Relaxed structures from a DFT study of N on Si's site near the interface of SiO2 on the polar faces of 4H-SiC

They can include metastable forms and reference structures, such as a clean host or a free molecule. Learned potentials proposed many of the starting structures, and made any amorphous part.

A periodic cell (C182H16NO126Si239, charge +2, net moment 1 μB), relaxed in HSE06:
564
Lattice="10.6704 11.089 0 -11.524 11.089 0 -0.8096 0.6209 25.9901" pbc="T T T"
O -1.875 16.76 0.365
C 4.124 4.677 0.512
C 3.659 15.719 0.514
C 6.259 7.026 0.602
C 3.192 7.625 0.597
C 8.127 8.939 0.613
C -6.566 12.741 0.649
C 4.512 12.74 0.648
C 0.991 5.295 0.719
C -4.936 6.862 0.703
C -7.924 7.624 0.65
C -2.818 9.03 0.701
C 7.548 12.131 0.716
C -4.41 15.047 0.74
C 1.903 2.376 0.763
C -1.068 3.036 0.799
C -4.044 3.887 0.775
C -1.898 6.063 0.803
C 0.196 8.28 0.798
C -5.787 9.82 0.787
C 5.274 9.865 0.761
C -8.786 10.551 0.764
C 2.316 10.558 0.756
C 10.395 11.147 0.779
C -0.663 11.19 0.764
C -3.55 12.14 0.756
C 1.491 13.448 0.775
C -1.453 14.088 0.825
C 0.647 16.337 0.777
C -0.297 19.319 0.77
C -4.033 18.779 1.048
Si 2.772 5.856 1.171
Si -7.872 14 1.242
Si 3.22 13.992 1.248
Si 2.391 16.934 1.205
Si -3.234 7.318 1.349
Si -6.209 8.089 1.344
Si 4.846 8.159 1.315
Si 1.901 8.819 1.337
Si -4.058 10.322 1.283
Si 6.977 10.371 1.258
Si -2.697 15.355 1.34
Si 5.331 16.216 1.297
Si -5.702 16.291 1.283
Si 1.459 19.894 1.347
Si 0.622 3.575 1.39
Si -2.343 4.316 1.394
Si -0.211 6.577 1.437
Si -1.107 9.487 1.375
Si -7.055 11.047 1.366
Si 4.011 11.078 1.365
Si -10.069 11.737 1.389
Si 1.039 11.737 1.39
Si -4.902 13.29 1.353
Si 6.174 13.272 1.351
Si 0.237 14.624 1.436
Si -0.587 17.603 1.372
Si -1.599 20.519 1.379
Si -1.87 12.413 1.523
Si 9.211 12.442 1.507
N -3.391 18.167 2.023
C 2.769 5.845 3.117
C 2.345 16.925 3.138
C -3.213 7.318 3.23
C -6.211 8.072 3.221
C 4.891 8.078 3.19
C 1.917 8.8 3.222
C -4.055 10.313 3.194
C 7.039 10.31 3.168
C -7.057 11.039 3.238
C 4.039 11.04 3.238
C 6.179 13.239 3.232
C -4.914 13.257 3.228
C -7.889 13.995 3.159
C 3.208 13.985 3.17
C -2.745 15.471 3.205
C -5.752 16.231 3.178
C 5.314 16.199 3.195
C -0.668 17.629 3.224
C 1.471 19.887 3.225
C 0.631 3.606 3.263
C -2.349 4.353 3.262
C -0.209 6.567 3.287
C -1.088 9.516 3.255
C 1.052 11.748 3.265
C -10.054 11.752 3.259
C -1.906 12.465 3.345
C 9.182 12.466 3.334
C 0.218 14.679 3.291
C -1.542 20.576 3.254
C -3.626 18.404 3.374
Si 2.351 4.128 3.823
Si 4.461 6.348 3.819
Si -4.496 8.57 3.84
Si -6.202 14.486 3.836
Si 4.896 14.477 3.849
Si 1.94 15.207 3.842
Si 4.041 17.431 3.836
Si 1.083 18.149 3.833
Si 0.217 1.895 3.925
Si -0.642 4.842 3.894
Si -3.648 5.593 3.856
Si 1.507 7.069 3.851
Si -1.507 7.799 3.888
Si 6.573 8.6 3.864
Si -7.485 9.306 3.864
Si 3.606 9.313 3.863
Si 0.626 10.018 3.882
Si -2.364 10.738 3.909
Si 8.728 10.746 3.903
Si -5.344 11.52 3.859
Si 5.745 11.527 3.861
Si -8.332 12.269 3.857
Si 2.764 12.268 3.866
Si -0.2 12.966 3.941
Si -3.204 13.715 3.874
Si 7.881 13.721 3.893
Si -1.049 15.913 3.9
Si -4.063 16.627 3.915
Si 0.192 21.112 3.877
Si -1.874 18.881 3.958
C 2.352 4.126 5.727
C -3.647 5.594 5.742
C 4.467 6.344 5.717
C 1.503 7.071 5.74
C -4.501 8.565 5.733
C 6.598 8.564 5.741
C -5.347 11.509 5.745
C 5.752 11.502 5.747
C -6.203 14.475 5.731
C 4.896 14.467 5.742
C 1.929 15.21 5.74
C 4.036 17.431 5.729
C 1.065 18.153 5.726
C 0.206 1.895 5.792
C -0.647 4.847 5.766
C -1.505 7.804 5.765
C -7.488 9.303 5.752
C 3.617 9.301 5.751
C 0.63 10.024 5.771
C -2.366 10.75 5.78
C 8.729 10.746 5.776
C -8.335 12.263 5.752
C 2.765 12.259 5.76
C -0.215 12.979 5.802
C -3.213 13.727 5.752
C 7.877 13.718 5.767
C -1.071 15.935 5.766
C -4.068 16.667 5.771
C -1.914 18.889 5.803
C 0.196 21.117 5.765
Si 0.647 3.628 6.381
Si -2.362 4.36 6.373
Si 2.77 5.843 6.381
Si -0.209 6.576 6.37
Si -3.226 7.326 6.362
Si -6.206 8.067 6.372
Si 4.888 8.065 6.378
Si 1.915 8.794 6.389
Si -1.079 9.526 6.401
Si -4.077 10.276 6.397
Si 7.022 10.28 6.406
Si -7.055 11.026 6.388
Si 4.045 11.024 6.392
Si 1.065 11.749 6.41
Si -10.036 11.758 6.403
Si -1.936 12.478 6.386
Si 9.158 12.483 6.388
Si -4.93 13.229 6.371
Si 6.168 13.225 6.38
Si -7.906 13.982 6.384
Si 3.199 13.977 6.394
Si 0.228 14.709 6.388
Si -2.778 15.438 6.391
Si -5.795 16.196 6.372
Si 5.313 16.198 6.364
Si 2.346 16.929 6.383
Si -0.623 17.654 6.393
Si -3.649 18.412 6.379
Si 1.484 19.884 6.383
Si -1.502 20.626 6.416
C -2.36 4.356 8.245
C -5.365 5.112 8.239
C -0.205 6.581 8.24
C -3.23 7.333 8.232
C -4.936 13.217 8.248
C -5.794 16.2 8.243
C -3.656 18.421 8.24
C 0.652 3.627 8.253
C 2.767 5.841 8.273
C -6.206 8.065 8.26
C 4.892 8.063 8.263
C -9.186 8.794 8.269
C 1.914 8.795 8.273
C -1.08 9.534 8.277
C -4.08 10.28 8.282
C 7.019 10.28 8.287
C -7.057 11.021 8.278
C 4.042 11.019 8.281
C -10.039 11.757 8.286
C 1.059 11.756 8.29
C -1.943 12.48 8.251
C 9.155 12.477 8.253
C 6.16 13.213 8.256
C -7.904 13.974 8.277
C 3.194 13.973 8.284
C 0.225 14.715 8.257
C -2.783 15.443 8.253
C 2.337 16.931 8.274
C -0.629 17.665 8.253
C -1.507 20.625 8.286
Si -1.051 3.105 8.848
Si -1.929 6.115 8.822
Si -4.528 14.944 8.837
Si 6.57 14.946 8.835
Si -2.354 17.202 8.832
Si 1.058 5.345 8.91
Si -4.928 6.832 8.888
Si -7.903 7.565 8.916
Si 3.193 7.564 8.917
Si 0.203 8.299 8.899
Si -2.796 9.045 8.902
Si -5.785 9.784 8.922
Si 5.313 9.784 8.925
Si -8.76 10.522 8.913
Si 2.338 10.52 8.916
Si -11.755 11.268 8.913
Si -0.659 11.264 8.906
Si -3.646 12.006 8.914
Si 7.453 12.008 8.92
Si -6.636 12.74 8.938
Si 4.463 12.739 8.942
Si -9.608 13.489 8.924
Si 1.491 13.487 8.926
Si -1.475 14.19 8.854
Si -7.488 15.695 8.92
Si 3.614 15.697 8.918
Si 0.636 16.431 8.918
Si -5.357 17.919 8.894
Si -0.221 19.389 8.906
Si -3.223 20.137 8.911
C -1.041 3.091 10.704
C -1.932 6.12 10.666
C -1.467 14.18 10.707
C -4.539 14.935 10.681
C 6.559 14.935 10.68
C -2.359 17.209 10.671
C 1.055 5.34 10.814
C -4.929 6.83 10.779
C -7.902 7.567 10.816
C 3.196 7.565 10.816
C 0.197 8.293 10.784
C -2.8 9.045 10.79
C -5.787 9.784 10.821
C 5.312 9.783 10.823
C -8.767 10.522 10.797
C 2.331 10.522 10.798
C -11.762 11.274 10.797
C -0.666 11.273 10.791
C -3.644 12.012 10.818
C 7.454 12.011 10.824
C -9.613 13.496 10.825
C 1.485 13.498 10.825
C -7.484 15.695 10.821
C 3.614 15.698 10.818
C 0.629 16.43 10.818
C -5.356 17.918 10.783
C -0.23 19.383 10.788
C -3.227 20.134 10.797
C -6.641 12.738 10.862
C 4.456 12.738 10.864
Si -2.362 4.353 11.089
Si -2.789 15.441 11.092
Si -5.323 5.093 11.387
Si -0.256 6.559 11.393
Si -3.213 7.298 11.384
Si -9.197 8.798 11.418
Si 1.898 8.798 11.415
Si -1.082 9.541 11.39
Si -4.076 10.279 11.437
Si 7.02 10.281 11.444
Si -10.049 11.763 11.409
Si 1.047 11.763 11.403
Si -4.917 13.252 11.45
Si -5.751 16.18 11.389
Si -0.681 17.649 11.398
Si -3.641 18.387 11.391
Si -1.509 20.631 11.396
Si -1.508 1.426 11.456
Si 0.606 3.619 11.456
Si 2.766 5.841 11.453
Si -6.195 8.06 11.464
Si 4.902 8.059 11.465
Si -7.075 10.997 11.481
Si 4.023 10.997 11.48
Si -1.936 12.513 11.451
Si 6.181 13.254 11.451
Si -7.922 13.987 11.503
Si 3.177 13.99 11.499
Si 0.18 14.709 11.457
Si 2.341 16.932 11.454
C -2.358 4.336 12.81
C -2.786 15.426 12.812
C -5.28 5.082 13.263
C -0.286 6.53 13.29
C -3.196 7.268 13.275
C -9.22 8.795 13.288
C 1.876 8.795 13.285
C -1.082 9.556 13.255
C -4.079 10.28 13.321
C 7.016 10.281 13.33
C -10.049 11.764 13.264
C 1.047 11.766 13.255
C -5.707 16.168 13.264
C -0.713 17.619 13.294
C -3.625 18.356 13.281
C -1.51 20.644 13.261
C -1.516 1.451 13.426
C 0.563 3.622 13.405
C 2.783 5.856 13.353
C -6.18 8.055 13.403
C 4.918 8.054 13.401
C -7.081 10.98 13.402
C 4.017 10.979 13.397
C -1.943 12.54 13.419
C -4.904 13.266 13.377
C 6.193 13.268 13.379
C 0.136 14.715 13.401
C 2.357 16.947 13.353
C -7.944 14.006 13.464
C 3.154 14.011 13.456
Si -0.904 4.791 13.839
Si -3.459 5.435 13.786
Si -1.502 7.813 13.839
Si -1.331 15.879 13.841
Si -3.887 16.523 13.789
Si -1.93 18.901 13.845
Si -2.743 2.881 13.87
Si -6.544 6.298 13.918
Si 4.553 6.296 13.919
Si 1.419 7.07 13.888
Si -10.482 10.042 13.881
Si 0.615 10.046 13.875
Si -2.369 10.774 13.921
Si 8.727 10.773 13.929
Si -3.169 13.968 13.869
Si 0.993 18.159 13.891
Si 0.222 1.869 13.993
Si 2.243 4.195 14.04
Si -4.433 8.525 13.955
Si 6.661 8.526 13.96
Si -7.545 9.214 14.035
Si 3.551 9.214 14.028
Si -5.357 11.518 13.963
Si 5.735 11.523 13.968
Si -8.368 12.232 13.972
Si 2.731 12.236 13.954
Si -0.206 12.962 13.981
Si -6.177 14.502 13.959
Si 4.92 14.506 13.958
Si 1.816 15.285 14.039
C -2.378 4.407 15.126
C -2.804 15.492 15.128
H 1.258 7.143 15.335
H 0.832 18.231 15.337
O -6.315 6.161 15.546
O 4.789 6.16 15.546
O -1.558 7.946 15.467
O -10.439 10.203 15.524
O 0.662 10.218 15.517
O -2.362 10.515 15.55
O -1.989 19.03 15.473
O -4.104 8.563 15.583
O 6.988 8.561 15.589
O 3.315 8.935 15.642
O 8.733 10.509 15.558
O -5.468 11.539 15.577
O 5.604 11.554 15.582
O -8.589 12.104 15.601
O 2.515 12.119 15.582
O -0.011 12.752 15.638
O -6.014 14.719 15.588
O 5.077 14.723 15.586
O 0.416 1.647 15.652
O 1.98 4.486 15.652
O -7.787 8.944 15.651
O 1.552 15.574 15.652
Si -2.609 9.005 16.117
Si -3.04 20.089 16.124
H -2.395 4.45 16.21
Si -10.016 11.617 16.226
Si 1.088 11.64 16.202
H -2.821 15.533 16.213
Si -6.35 16.001 16.515
Si 4.741 16.004 16.516
H -0.73 1.757 17.073
Si 2.386 5.135 17.089
O 2.427 6.749 17.084
Si -8.044 8.25 17.111
Si 3.049 8.249 17.102
Si -5.314 11.844 17.141
Si 5.737 11.877 17.145
H -1.141 12.878 17.082
Si 1.956 16.227 17.088
O 2.007 17.84 17.077
O -4.09 12.879 17.318
O 6.978 12.891 17.325
O -7.659 15.657 17.395
O 3.433 15.656 17.4
O -4.847 5.287 17.65
O -2.349 8.953 17.684
O -6.649 12.546 17.747
O 4.408 12.613 17.733
O -5.273 16.365 17.658
O -2.783 20.029 17.693
O -6.591 8.206 17.799
O 4.497 8.205 17.802
O -9.929 11.46 17.831
O 1.198 11.511 17.803
O -1.12 1.545 17.93
O -5.036 10.412 17.856
O 6 10.446 17.872
O -1.52 12.663 17.943
O 2.04 9.103 18.037
O -9.057 9.077 18.069
O 1.496 4.589 18.325
O 1.05 15.707 18.325
Si -2.936 13.254 18.383
Si 8.15 13.262 18.368
O -2.395 3.791 18.501
Si -5.531 9.077 18.631
Si 5.536 9.095 18.639
O -2.837 14.872 18.55
O -2.154 6.485 18.689
O -2.611 17.573 18.746
Si -2.721 7.987 18.918
Si 1.438 10.326 18.905
Si -3.171 19.084 18.939
O -4.331 8.07 19.019
O 6.745 8.102 19.036
Si -9.651 10.295 18.954
Si -6.992 13.301 19.141
Si 4.085 13.361 19.141
Si -5.232 5.065 19.247
Si -5.687 16.129 19.246
O -8.557 13.68 19.265
O 2.538 13.782 19.351
O -6.075 14.575 19.42
O 5.04 14.604 19.431
Si -2.413 5.086 19.472
Si -2.875 16.168 19.52
Si 1.871 3.703 19.64
O 0.032 10.021 19.629
H -6.279 5.965 19.72
Si 1.397 14.867 19.677
H -6.742 17.027 19.706
O -3.371 12.525 19.764
O 7.723 12.572 19.771
O -0.354 21.068 19.75
O -6.225 9.565 19.992
O 4.829 9.573 20
O -3.884 5.253 20.125
O 2.466 10.678 20.126
O -4.357 16.329 20.15
O 0.513 3.009 20.187
O -8.595 10.645 20.153
O 0.052 14.129 20.2
O -2.072 8.583 20.258
O -6.587 12.255 20.295
O 4.498 12.275 20.254
O -2.527 19.694 20.276
O -1.322 4.863 20.639
Si 4.006 10.795 20.631
Si -7.051 10.761 20.662
O -1.806 15.942 20.711
Si -1.027 9.681 20.795
O 2.433 4.639 20.874
O 1.848 15.871 20.907
Si -1.49 20.773 20.859
Si -0.529 3.608 21.282
O -1.869 10.963 21.309
O 9.204 10.994 21.321
Si -2.882 12.226 21.261
Si 8.22 12.281 21.265
Si -0.999 14.671 21.314
O -1.576 2.477 21.739
O -2.038 13.528 21.742
O 1.069 6.693 21.754
O -0.241 9.009 22.047
O 0.287 17.73 21.984
Si 1.655 5.236 22.164
O -6.611 10.67 22.224
O 4.43 10.745 22.196
O -4.2 11.996 22.194
O 6.887 12.057 22.19
O -0.855 20.094 22.199
Si 1.082 16.341 22.261
O 0.405 4.223 22.484
O -0.09 15.232 22.56
Si 0.196 7.633 22.735
Si 5.569 11.564 23.006
Si -0.425 18.769 22.981
Si -5.496 11.511 23.052
O -1.115 6.788 23.21
O 2.541 5.491 23.507
O 2.043 16.618 23.542
O -1.766 18.106 23.737
O -6.304 12.657 23.834
O 4.809 12.677 23.869
O 1.148 7.924 24.026
O -2.256 4.461 24.128
O 0.658 19.067 24.146
O 3.937 8.222 24.189
O 6.089 10.588 24.184
O 3.648 14.803 24.21
O -4.762 19.275 24.209
O -1.313 2.033 24.345
O -6.041 5.997 24.309
O -7.182 8.177 24.287
O -4.429 8.25 24.293
O 2.376 10.132 24.333
O -2.4 10.398 24.345
O -4.949 10.654 24.3
O -0.006 11.264 24.334
O -1.767 13.147 24.329
O -7.37 14.805 24.251
O -2.786 15.639 24.299
O -6.439 17.112 24.326
O -8.699 10.131 24.354
O 8.678 10.392 24.368
O -11.103 11.224 24.359
O -8.902 12.689 24.394
O 2.196 12.681 24.379
Si -1.493 5.879 24.479
Si -7.837 16.275 24.605
Si 3.228 16.279 24.602
Si 5.323 7.571 24.704
Si 2.439 8.575 24.726
Si 7.268 9.679 24.725
Si -5.787 7.515 24.824
Si -8.66 8.579 24.796
Si -3.792 9.68 24.835
Si -7.436 13.3 24.752
Si 3.641 13.315 24.752
Si -1.928 16.922 24.812
Si -9.596 11.329 24.912
Si 1.491 11.334 24.904
Si -1.47 11.638 24.887
Si 9.632 11.629 24.906
Si -2.282 3.124 25.063
Si -2.727 14.19 25.102
O -0.086 5.664 25.302
O 7.042 13.214 25.344
O -2.529 6.767 25.363
O -4.074 13.233 25.371
O -0.416 16.664 25.359
H -5.233 15.617 25.638
H 1.009 3.01 25.659
H -4.83 4.504 25.67
H -0.639 8.855 25.694
H -6.619 10.448 25.685
H 4.427 10.503 25.659
H 0.584 14.094 25.674
H -1.087 19.954 25.667
